Simulation summary

Calculations on Cd3Nb (Pm-3m, No. 221) (fixed NbIr3 cell) with DFT (r2SCAN) yield a mean density of states in a window of roughly ±0.2 eV centred on EF of 0.292 states/eV per atom, an avg. Fermi velocity vF of 6.202 10⁵ m/s, a direction-averaged Drude plasma frequency of 4.721 eV and a ρ × λ (directional average) of 15.48 10⁻¹⁶ Ω m².
Calculations on Ru5Pb3 (Cmmm) with PBEsol+SOC yield a mean density of states in a window of roughly ±0.2 eV centred on EF of 1.079 states/eV per atom, a largest local magnetic moment (spin contribution) of 0.842 Bohr magnetons and a highest atom-resolved orbital moment mL in absolute value of 0.072 Bohr magnetons.